When orthorhombic CaCdCu4O6 (space group Pmm2) is calculated with SCAN (remark: doubtful: it includes the strain energy of another functional's geometry), the energy of mixing from CaCu2O3 and CdCu2O3 in the Pmmn structure is 1.422 meV/atom.